Simulation summary

When Ca5O6Sr [C2/m, no. 12] is calculated with r²SCAN, the density is 3.703 g/cm³, the mean distance to the nearest neighbour is 2.378 Å, the lattice constant a is 5.954 Å, the lattice constant b is 10.31 Å, the lattice constant c is 5.949 Å and the β of the conventional cell is 109.5 °.

We ran r²SCAN on Pb2Se4SrTl2 [C2/m, no. 12] and found that its density is 6.901 g/cm³, its mean distance to the nearest neighbour is 2.921 Å, its lattice constant a is 17.64 Å, its lattice constant b is 4.241 Å, its lattice constant c is 8.610 Å and its β of the conventional cell is 113.6 °.